{"compound": "BaSi (barium monosilicide)", "space_group": "Cmcm", "system": "(001) surface, 10.4 Å thick layer", "method": "SCAN", "density of states within about 0.2 eV of the Fermi level [states/eV per atom]": 0.590}
{"compound": "InGaPSb", "space_group": "R3m", "method": "PBE", "density of states within about 0.2 eV of the Fermi level [states/eV per atom]": 0.160, "mean Fermi velocity [10⁵ m/s]": 3.631}
{"compound": "hafnium zirconium niobium nitride HfZr2NbN4", "space_group": "P-6m2", "system": "(11-20) surface, 4.6 Å thick layer", "method": "PBE", "density of states within about 0.2 eV of the Fermi level [states/eV per atom]": 0.746}
{"compound": "IrCo2Ni", "system": "(100) film, about 10 Å thick ({100} on the underlying tetragonal axes), with Al for the outermost Co", "method": "r2SCAN", "density of states within about 0.2 eV of the Fermi level [states/eV per atom]": 0.925, "spin polarisation near the Fermi level [%]": -49.14, "largest spin moment on one atom [μB]": 2.013}
{"compound": "ThFe2CSi", "space_group": "Cmcm", "system": "(100) surface, 7.7 Å film", "method": "r2SCAN", "density of states within about 0.2 eV of the Fermi level [states/eV per atom]": 0.634, "spin polarisation near the Fermi level [%]": -28.61, "largest spin moment on one atom [μB]": 1.782}
{"compound": "η-AuSn4", "space_group": "Ccce", "method": "PBEsol", "density of states within about 0.2 eV of the Fermi level [states/eV per atom]": 0.455}
{"compound": "palladium nickel indium antimonide PdNiInSb", "space_group": "Pmn2_1", "system": "(100) surface, 7.3 Å thick layer", "method": "optB88-vdW", "density of states within about 0.2 eV of the Fermi level [states/eV per atom]": 0.444}
{"compound": "C40 vanadium disilicide", "space_group": "P6_422", "system": "(0001) surface, 10.6 Å thick layer", "method": "PW91", "density of states within about 0.2 eV of the Fermi level [states/eV per atom]": 0.693}
{"compound": "Mg3Sn", "space_group": "P63/mmc", "system": "(0001) surface, 10.4 Å film", "method": "PBEsol", "remark": "doubtful", "density of states within about 0.2 eV of the Fermi level [states/eV per atom]": 0.366}
{"compound": "GeSi3Sn2", "space_group": "Imm2", "method": "LDA", "density of states within about 0.2 eV of the Fermi level [states/eV per atom]": 0.066}
{"compound": "ordered Hf0.75Zr0.25N", "space_group": "R-3m", "system": "(11-20) surface, 8.0 Å thick layer", "method": "PBE", "density of states within about 0.2 eV of the Fermi level [states/eV per atom]": 0.511}
{"compound": "ordered NiGe0.5Si0.5", "space_group": "Pmm2", "method": "PW91", "density of states within about 0.2 eV of the Fermi level [states/eV per atom]": 0.319, "mean Fermi velocity [10⁵ m/s]": 5.772}
{"compound": "Pt-Cd compound Pt3Cd", "space_group": "Pm-3m", "system": "(111) surface, 11.5 Å thick layer", "method": "vdW-DF-C09", "density of states within about 0.2 eV of the Fermi level [states/eV per atom]": 1.001}
{"compound": "Pd (palladium)", "system": "thin (10-10)-oriented layer, ~14 Å thick", "method": "PW91", "density of states within about 0.2 eV of the Fermi level [states/eV per atom]": 2.135}
{"compound": "ordered CdS0.6Se0.4", "space_group": "R-3m", "method": "PBE", "remark": "doubtful", "density of states within about 0.2 eV of the Fermi level [states/eV per atom]": 0.105}
{"compound": "RhTe2 (rhodium ditelluride)", "space_group": "Pnnm", "method": "revPBE", "density of states within about 0.2 eV of the Fermi level [states/eV per atom]": 0.728}
{"compound": "TaSi2 (tantalum disilicide)", "space_group": "I4/mmm", "system": "(001) surface, 4.1 Å thick layer", "method": "PBEsol", "density of states within about 0.2 eV of the Fermi level [states/eV per atom]": 0.819}
{"compound": "CGeSi2", "space_group": "P3m1", "system": "(11-20) surface, 5.2 Å thick layer", "method": "LDA", "density of states within about 0.2 eV of the Fermi level [states/eV per atom]": 0.487}
{"compound": "Nb2VCN2", "space_group": "I4/mmm", "system": "(001) surface, 13.4 Å film", "method": "PBEsol", "density of states within about 0.2 eV of the Fermi level [states/eV per atom]": 0.557}
{"compound": "ordered TaAs0.5P0.5", "system": "thin (010)-oriented layer, approximately 8 Å in thickness, {100}-oriented in the parent tetragonal frame, germanium in place of the outermost arsenic", "method": "rev-vdW-DF2", "density of states within about 0.2 eV of the Fermi level [states/eV per atom]": 0.621}
{"compound": "Ni-Al compound NiAl6", "space_group": "R-3m", "system": "(11-20) surface, 5.6 Å thick layer", "method": "r2SCAN", "density of states within about 0.2 eV of the Fermi level [states/eV per atom]": 0.391}
{"compound": "aurostibite (gold diantimonide)", "system": "(001) surface, 13.6 Å thick layer", "method": "PBEsol", "density of states within about 0.2 eV of the Fermi level [states/eV per atom]": 0.397}
{"compound": "MnP-type palladium monosilicide", "space_group": "Pnma", "system": "(001) surface, 9.3 Å thick layer", "method": "PBE", "density of states within about 0.2 eV of the Fermi level [states/eV per atom]": 0.465}
{"compound": "Sr-Pb compound SrPb", "space_group": "Cmcm", "method": "PBE", "density of states within about 0.2 eV of the Fermi level [states/eV per atom]": 0.445, "mean Fermi velocity [10⁵ m/s]": 4.907}